First-principles data

- lead tin cadmium selenide PbSn₄CdSe₆ [P2/m, no. 10]: MS-PBEl energy of formation -0.4 eV per atom
- intermetallic Ca₄Au₄AlCd [Pmmm, no. 47]: AM05 (remark: doubtful: it includes the strain energy of another functional's geometry) energy of formation -0.6 eV per atom
- cadmium tin selenide Cd₂SnSe₃ [P-3m1, no. 164]: PBEsol energy of formation -0.5 eV per atom
- magnesium zirconium titanium oxide Mg₄ZrTiO₈ [P-1, no. 2]: PBEsol energy of formation -3.0 eV per atom